Calculated properties

Crystal & Space group & Case & Method & Remark & Result \\
\hline
ZrSi2 & Cmcm & - & r2SCAN & - & lowest zone-center optical phonon frequency (negative if imaginary) 154.7 1/cm \\
Na₃SbS₄ & No. 215 & - & HSE06 & - & effective mass of electrons 0.41 m0 \\
Nb3Mn & Cmmm & - & r2SCAN+rVV10 & - & N(E) within ~0.2 eV of EF 0.940 states/eV per atom; mean Fermi velocity ⟨vF⟩ 4.170 10⁵ m/s \\
SrAg2GaSn & Imm2 & - & PET-OMAD-S (machine-learned potential) & - & bulk modulus B 57 GPa \\
Rh₆Cu₃SnSi₂ & No. 71 & - & PET-OMat-S (machine-learned potential) & - & G_VRH 73.24 GPa; Young's modulus (Voigt–Reuss–Hill average) 196.0 GPa; maximum zone-centre vibrational frequency of the computational cell 278.9 1/cm; formation energy referenced to the Fm3̄m phases of Rh₂CuSi and Rh₂CuSn 6.300 meV atom⁻¹; Poisson's ratio (Hill) 0.338; longitudinal wave speed cL in a polycrystal 5.454 km s⁻¹ \\
Ni₃Ge & No. 194 & uniaxial [11̄00] strain of -1.2% & PBEsol & - & N(E) within ~0.2 eV of EF 0.692 states/eV per atom; E(ε) − E(0) 1.291 meV atom⁻¹; tension-positive uniaxial stress -3.057 GPa \\
Sr₂CuZn & No. 160 & uniaxial [112̄0] strain of +2.4% & HSEsol & - & volume 32.8 A^3/atom \\
LaYBi₂ & No. 166 & (101̄0) biaxial strain, ε = +0.5% & MACE-MPA-0 (machine-learned potential) & - & lowest zone-center optical phonon frequency (negative if imaginary) 78.29 1/cm \\
ordered Ba₀.₇₅Sr₀.₂₅O₂ & No. 71 & - & PBEsol & - & E_f -1.97 eV per atom \\
In₃BP₄ & No. 115 & - & PBEsol & - & theoretical direct gap Eg,dir 0.200 eV \\
CdBe₃Se₃Te & No. 160 & - & SevenNet-l3i5 (machine-learned potential) & - & G_VRH 24.81 GPa; Young's modulus (Voigt–Reuss–Hill average) 64.83 GPa; elastic constant C11 99.05 GPa; elastic constant C12 41.97 GPa; elastic constant C13 33.75 GPa; elastic constant C33 88.35 GPa \\
V₂CGe & No. 166 & - & PBEsol & without LO-TO splitting & top zone-centre optical mode 736 1/cm \\
BiSb₃S₄TeSe & No. 8 & - & r2SCAN+D3(BJ) & - & volume 27.1 A^3/atom \\
Sr5SSe4 & I4/mmm & - & PBEsol & - & E_f -2.10 eV per atom \\
Ti₄NiCu & No. 123 & - & HSE06 & - & N(E) within ~0.2 eV of EF 0.487 states/eV per atom \\
Eu₂NiPdZn₂Al₄ & No. 38 & - & r2SCAN+SOC & - & total magnetic moment per atom 1.38 Bohr magnetons per atom \\